Calculated properties

CuPt-ordered In₀.₅Ga₀.₅P in R3m, under biaxial strain of +0.75% in the (0001) plane by GFN1-xTB (tight binding) => elastic strain energy 1.114 meV atom⁻¹, direction-averaged in-plane stress σ_ip (positive for tension) 0.986 GPa